Simulation summary

Mg$_{2}$SO [P4/mmm], biaxial ε$_{∥}$ = -1%, (001) plane
functional: PBE
average volume per atom: 13.9 A^3/atom

3C-elemental silver
functional: PBE
avg. Fermi velocity v$_{F}$: 13.93 10⁵ m/s
arithmetic mean of the Voigt and Reuss shear moduli: 27.43 GPa
polycrystalline Young's modulus (Hill): 74.76 GPa
c$_{11}$: 110.6 GPa
c$_{12}$: 81.01 GPa
c$_{44}$: 41.42 GPa
experiment: shear modulus 28 GPa (single crystal), Young's modulus 75 GPa (fcc), C11 122.2 GPa (fcc, single crystal, 298 K), C12 93.7 GPa (single crystal, 298 K), C44 46 GPa (single crystal, 300 K)